Calculated properties

Q: What does HISS give for the tetragonal GeTe(110) surface [P4/m, tetragonal] (t_film = 13.8 Å)?
A: The electron affinity χ is 4.39 eV.
Experimentally, GeTe (R3m) has an electron affinity of 4.2 eV (2e+20 carriers per cm³, from Al-Al2O3-GeTe junction, tunnelling).

Q: What does DFT-HSE06 give for a 2D slab of Si₂Se?
A: The electron affinity χ is 4.51 eV.